When ordered Ga0.5Al0.5P in P-4m2 (ε_biax = -2.4% in the (110) plane) is calculated with PET-OMat-S (machine-learned potential), the strain energy is 10.15 meV per atom and the average in-plane normal stress (+ tensile, − compressive) is -3.315 GPa.
We ran r²SCAN on ordered GaP0.5As0.5 in P3m1 (biaxially strained by +1% in the (0001) plane, cell otherwise fixed) and found that its strain energy is 2.530 meV per atom and its average in-plane normal stress (+ tensile, − compressive) is 1.982 GPa.
We ran r2SCAN+D3(BJ) on HfS3 in P21/m (+3% axial strain in the [100] direction) and found that its strain energy is 5.748 meV per atom and its longitudinal stress in uniaxial tension (+) or compression (−) is 2.857 GPa.
When CsNa2Bi in Pmmn (-1.5% axial strain in the [010] direction) is calculated with MACE-MPA-0 (machine-learned potential), the strain energy is 0.304 meV per atom and the longitudinal stress in uniaxial tension (+) or compression (−) is -0.168 GPa.
When Pb2CdI6 in P-31m (ε_biax = -1.5% in the (0001) plane) is calculated with PET-OMAD-S+D3(BJ) (machine-learned potential), the strain energy is 1.627 meV per atom and the average in-plane normal stress (+ tensile, − compressive) is -0.479 GPa.
When Cd4HgSeTe4 in I-4 (-1.2% axial strain in the [110] direction) is calculated with r²SCAN, the strain energy is 0.487 meV per atom and the longitudinal stress in uniaxial tension (+) or compression (−) is -0.379 GPa.
When Sr2CdO3 in Imm2 (ε_biax = +1.6% in the (001) plane) is calculated with OFR2, the strain energy is 4.457 meV per atom and the average in-plane normal stress (+ tensile, − compressive) is 2.921 GPa.
When Si4C3Ge in P-43m (ε_biax = +1.5% in the (001) plane) is calculated with MACE-MPA-0 (machine-learned potential), the strain energy is 3.916 meV per atom and the average in-plane normal stress (+ tensile, − compressive) is 3.245 GPa.